[r2SCAN meta-GGA] wurtzite GaN in P63mc, Cd on Ga's site next to Fe on Ga's site, in its lowest form at each charge (remark: not checked against measurements): relaxation volume in charge state -1 with the Fermi level at the valence band maximum = 9.3 Å3, V_rel (q = -1, EF = CBM) = 3.6 Å3, linear strain dependence of the formation energy under in-plane biaxial tension on (001), defect charge -1, Fermi level pinned at the valence band edge = -159 meV/%, minimum ∂E_form/∂ε over orientations, uniaxial tension along [100] with lateral relaxation, charge state -1, Fermi level at Ev = -54 meV/%, max ∂E_form/∂ε for [100] uniaxial stress, tension positive, maximum taken over orientations, charge state q = -1, εF = VBM = -52 meV/%
[DFT (PBEsol)] alpha-quartz GeO2 in P3_121, beryllium at an interstitial site, lowest-energy structure on the migration pathway (remark: not checked against measurements): relaxation volume in charge state +2 with the Fermi level at the valence band maximum = -1.1 Å3, V_rel (q = +2, EF = CBM) = 8.8 Å3
[r2SCAN meta-GGA] 4H-SiC in P6_3mc, defect pair of an arsenic-on-silicon substitution and a beryllium-on-silicon substitution, ground-state configuration in each charge state (remark: not checked against measurements): relaxation volume in charge state -1 with the Fermi level at the valence band maximum = 1.0 Å3, V_rel (q = -1, EF = CBM) = 0.6 Å3, linear strain dependence of the formation energy under in-plane biaxial tension on (001), defect charge -1, Fermi level pinned at the valence band edge = 7 meV/%, rate of change of formation energy with axial tensile strain, stress applied along [100] only, charge -1, electron chemical potential at the valence band maximum = 3 meV/%
[HSE06 hybrid DFT] polar orthorhombic HfO2 in Pca2_1, defect pair of a tantalum-on-hafnium substitution and an yttrium-on-hafnium substitution, ground-state configuration in each charge state (remark: not checked against measurements): relaxation volume in charge state -1 with the Fermi level at the valence band maximum = 5.7 Å3, V_rel (q = -1, EF = CBM) = 4.3 Å3
[DD-r2SCAN] B1 MgO, defect pair of a nitrogen-on-oxygen substitution and a sodium-on-magnesium substitution, ground-state configuration in each charge state (remark: not checked against measurements): relaxation volume in charge state +3 with the Fermi level at the valence band maximum = 24.2 Å3, V_rel (q = +3, EF = CBM) = 55.3 Å3
[HSE06 hybrid DFT] hexagonal La2O3 in P-3m1, defect pair of a fluorine-on-oxygen substitution and a hafnium-on-lanthanum substitution, ground-state configuration in each charge state (remark: not checked against measurements): relaxation volume in charge state +1 with the Fermi level at the valence band maximum = -1.2 Å3, V_rel (q = +1, EF = CBM) = -0.4 Å3
[r2SCAN meta-GGA] cubic Y2O3 in Ia-3, interstitial Au, in the lowest form on its migration path (remark: a rival form or path lies close; not checked against measurements): relaxation volume in charge state -1 with the Fermi level at the valence band maximum = 23.7 Å3, V_rel (q = -1, EF = CBM) = 19.4 Å3
[HSE06 hybrid DFT] monoclinic Ga2O3, defect pair of a tin-on-gallium substitution and a zinc-on-gallium substitution, ground-state configuration in each charge state (remark: the pair may not be bound; not checked against measurements): relaxation volume in charge state +2 with the Fermi level at the valence band maximum = 12.1 Å3, V_rel (q = +2, EF = CBM) = 26.9 Å3
[DD-r2SCAN] wurtzite ZnO in P63mc, Li on Zn's site next to Na on Zn's site, in its lowest form at each charge (remark: not checked against measurements): relaxation volume in charge state -1 with the Fermi level at the valence band maximum = 3.2 Å3, V_rel (q = -1, EF = CBM) = 0.7 Å3, linear strain dependence of the formation energy under in-plane biaxial tension on (001), defect charge -1, Fermi level pinned at the valence band edge = -25 meV/%, minimum ∂E_form/∂ε over orientations, uniaxial tension along [100] with lateral relaxation, charge state -1, Fermi level at Ev = -12 meV/%, max ∂E_form/∂ε for [100] uniaxial stress, tension positive, maximum taken over orientations, charge state q = -1, εF = VBM = 2 meV/%
[r2SCAN meta-GGA] W in Pm-3n, one carbon atom captured by a single vacancy, energetically preferred W site, 6 W in the coordination shell of C (remark: rough, from a coarse k-mesh): V_rel = -5.2 Å3
[HSE06 hybrid DFT] α-Al2O3 in R-3c, C on Al's site next to Ca on Al's site, in its lowest form at each charge (remark: not checked against measurements): Ω_rel at q = 0 = 13.4 Å3, strain derivative of the formation energy in charge state 0 under tensile biaxial strain in the (001) plane = -317 meV/%, dE_f/dε for uniaxial stress ∥ [100] (ε > 0 in tension, q = 0, min. over orientations) = -152 meV/%, maximum ∂E_form/∂ε over orientations, uniaxial tension along [100] with lateral relaxation, charge state 0 = -74 meV/%
[r2SCAN meta-GGA] zinc-blende GaAs, defect pair of arsenic on the gallium site and a zinc-on-gallium substitution, ground-state configuration in each charge state: relaxation volume in charge state -1 with the Fermi level at the valence band maximum = 9.9 Å3, V_rel (q = -1, EF = CBM) = -7.8 Å3, minimum dE_f/dε over defect orientations for biaxial tensile strain in the (001) plane, q = -1, EF at the VBM = -53 meV/%, maximum dE_f/dε over defect orientations for biaxial tensile strain in the (001) plane, q = -1, EF at the VBM = -49 meV/%, minimum ∂E_form/∂ε over orientations, uniaxial tension along [110] with lateral relaxation, charge state -1, Fermi level at Ev = -39 meV/%, max ∂E_form/∂ε for [110] uniaxial stress, tension positive, maximum taken over orientations, charge state q = -1, εF = VBM = -9 meV/%
[r2SCAN meta-GGA] TiSi2 in Cmcm, bound Cl–vacancy pair, with the vacancy on the Si site,, lowest-energy Si site, Cl coordinated by 4 Ti and 8 Si (remark: rough, from a coarse k-mesh): V_rel = 8.9 Å3
[HSE06 hybrid DFT] HfZrO4 in Pc, defect pair of an yttrium-on-zirconium substitution and hydrogen at an interstitial site, ordered alloy, ground-state structure in each charge state (remark: not checked against measurements): Ω_rel at q = 0 = 7.6 Å3, strain derivative of the formation energy in charge state 0 under tensile biaxial strain in the (001) plane = -127 meV/%, strain derivative of the defect formation energy under uniaxial tension along [100], charge state 0 = -37 meV/%
[DD-r2SCAN] HfSiO4 in I41/amd, Al on Si's site next to Si on Hf's site, in its lowest form at each charge (remark: the pair may not be bound; not checked against measurements): relaxation volume in charge state -3 with the Fermi level at the valence band maximum = 16.8 Å3, V_rel (q = -3, EF = CBM) = 5.1 Å3, linear strain dependence of the formation energy under in-plane biaxial tension on (001), defect charge -3, Fermi level pinned at the valence band edge = -253 meV/%, minimum ∂E_form/∂ε over orientations, uniaxial tension along [100] with lateral relaxation, charge state -3, Fermi level at Ev = -126 meV/%, max ∂E_form/∂ε for [100] uniaxial stress, tension positive, maximum taken over orientations, charge state q = -3, εF = VBM = -114 meV/%
[HSE06 hybrid DFT] diamond (C), defect pair of beryllium on a lattice site and tin on a lattice site, ground-state configuration in each charge state: Ω_rel at q = 0 = 15.7 Å3, strain derivative of the formation energy in charge state 0 under tensile biaxial strain in the (001) plane = -810 meV/%, dE_f/dε for uniaxial stress ∥ [110] (ε > 0 in tension, q = 0, min. over orientations) = -516 meV/%, maximum ∂E_form/∂ε over orientations, uniaxial tension along [110] with lateral relaxation, charge state 0 = -286 meV/%